{"compound": "a-MoO3 with 4.1 OH/nm² (Mo native oxide model)", "system": "reaction Hf(OtBu)4 → Hf(OtBu)3* + OtBu* (Hf(OtBu)4 = tetrakis(tert-butoxo)hafnium), 1.46 nm² periodic slab, gas held at 10 Pa", "method": "transition-state theory on optB88-vdW//r2SCAN+rVV10", "remark": "r2SCAN+rVV10 missed its lab check on sticking probabilities; crowded by its periodic images; from a constrained structure, not a true saddle; one patch of a glass that a learned potential made; the product can fall back, so it assumes a further step that takes 1 s; with estimated vibrations", "log10 of the site-normalized net reaction rate in s⁻¹ at 150 °C, with competing channels neglected": 4.1, "log10 of the site-normalized net reaction rate in s⁻¹ at 250 °C, with competing channels neglected": 2.8, "log10 of the site-normalized net reaction rate in s⁻¹ at 350 °C, with competing channels neglected": -0.5, "log10 of the site-normalized net reaction rate in s⁻¹ at 450 °C, with competing channels neglected": -2.8}
{"compound": "baddeleyite-type HfO2", "system": "Mo at the Hf position, charge 0, spin 1, about C1 symmetry, nucleus: O with 1 Mo at 2.13 Å and 3 Hf at 2.14 to 2.25 Å, 2.13 Å from the atom with the most spin", "method": "HSE06 hybrid DFT", "¹⁷O isotropic hyperfine coupling constant [MHz]": -0.19, "¹⁷O anisotropic hfi parameter (A∥ − a)/2 [MHz]": -2.39, "oxygen-17 quadrupole coupling constant (QCC) [MHz]": -2.04, "quadrupole asymmetry parameter": 0.33, "site spin magnetisation (Voronoi-cell integration) [electrons]": 0.043, "p-orbital spin population in the atom's PAW sphere [electrons]": 0.011}